{"formula": "Mg3Hf2 (11-20) surface", "sg": "No. 166", "case": "slab thickness = 11.1 Å", "xc": "r2SCAN+SOC", "remark": "doubtful: it includes the strain energy of another functional's geometry", "E_surf [J m-2]": 1.36}
{"formula": "β-TaNO", "sg": "P21/c", "case": "As substituting for N, 1 in 16", "xc": "rev-vdW-DF2", "remark": "doubtful: it includes the strain energy of another functional's geometry", "substitution energy [eV]": 6.42}
{"formula": "Ag2SbAlS4", "sg": "No. 1", "case": "neutral antimony-site vacancy (V_Sb), supercell of 32 atoms", "xc": "r2SCAN", "computed largest gap near EF [eV]": 1.317, "computed electronic gap between occupied and empty levels [eV]": 0.000}
{"formula": "Cs2SnBr2Cl4", "sg": "I4/mmm", "case": "I substituting for Br, 1 in 8", "xc": "PBEsol", "substitution energy [eV]": 0.51}
{"formula": "LaY5Al4 (1 0 1) surface", "sg": "No. 123", "case": "slab thickness = 10.5 Å", "xc": "HSE06", "remark": "doubtful", "electronic density of states near the Fermi level (within about 0.2 eV) [states/eV per atom]": 0.626}
{"formula": "Mn4SnSb3", "sg": "No. 187", "case": "neutral antimony on the manganese site (Sb_Mn) (next to 2 Mn, 3 Sb and 3 Sn), supercell of 32 atoms", "xc": "PBEsol+DMFT", "largest local d moment surviving at long times in the paramagnet [μ_B]": 2.985, "highest instantaneous on-site magnetic moment of the d electrons [μ_B]": 3.235}
{"formula": "Al4P3As", "sg": "P3m1", "case": "(11-20) surface, 5.8 Å film", "xc": "LDA", "IP [eV]": 5.84}
{"formula": "Sr2RuCo3Ge4", "sg": "No. 21", "case": "substitutional lead impurity at the germanium site (Pb_Ge) (next to 4 Co), substitution level 1/12", "xc": "PBEsol", "remark": "doubtful: it relaxed to a cell whose proportions differ from the given one's by over 8%", "electronic density of states near the Fermi level (within about 0.4 eV) [states/eV per atom]": 0.615}
{"formula": "TiNbMo2", "sg": "P4/mmm", "case": "Fe substituting for Mo, 1 in 16", "xc": "PBEsol", "substitution energy [eV]": -0.25}
{"formula": "CaLaInSn", "sg": "No. 216", "case": "neutral tin on the calcium site (Sn_Ca), supercell of 32 atoms", "xc": "HISS", "electronic density of states near the Fermi level (within about 0.4 eV) [states/eV per atom]": 0.488}
{"formula": "Sn3GeS4Se4", "sg": "No. 6", "case": "sheet, 1L nanosheet", "xc": "rVV10", "cleavage energy Ecl [J m-2]": 0.37}
{"formula": "SrPd4Ag", "sg": "No. 216", "case": "substitutional barium impurity at the strontium site (Ba_Sr), substitution level 1/4", "xc": "LDA", "remark": "doubtful: it includes the strain energy of another functional's geometry", "substitution energy [eV]": 0.66}
{"formula": "GdAlO3 perovskite (1 0 0) surface", "case": "slab thickness = 5.3 Å", "xc": "PBEsol", "IP [eV]": 5.61}
{"formula": "ordered Sn0.125Ge0.6875Si0.1875", "sg": "No. 6", "case": "neutral silicon-site vacancy (V_Si) (next to 1 Ge, 1 Si and 2 Sn), supercell of 32 atoms", "xc": "BEEF-vdW", "computed electronic gap between occupied and empty levels [eV]": 0.000}
{"formula": "orthorhombic perovskite BaTiO3", "case": "substitutional gadolinium impurity at the titanium site (Gd_Ti), substitution level 1/8", "measured": "BaTiO3 (P4mm): band gap 3.3 eV (n-type)", "xc": "HSE06", "computed largest gap near EF [eV]": 3.800, "computed electronic gap between occupied and empty levels [eV]": 0.000, "M_tot per cell [μ_B]": 6, "highest spin moment of any atom [μ_B]": 6.826}
{"formula": "BaCa2Mg2In2", "sg": "No. 166", "case": "substitutional tin impurity at the indium site (Sn_In), substitution level 1/8", "xc": "vdW-DF-C09", "remark": "doubtful: it includes the strain energy of another functional's geometry", "substitution energy [eV]": -0.85}